Calculated properties

Formula  Symmetry  Case  Method  Remark  Isotropic ¹¹⁹Sn hyperfine coupling a [MHz]  Axial ¹¹⁹Sn hyperfine coupling b (A∥ = a + 2b) [MHz]
rutile SnO₂  No. 136  N_O, charge +2, spin 1/2, about C1 symmetry, nucleus: Sn with 6 O at 2.01 to 2.20 Å, 2.93 Å from the atom with the most spin  r2SCAN on HSE06 geometries  this charge is never the stable one; the isotropic part lacks core polarization  -239  -17.9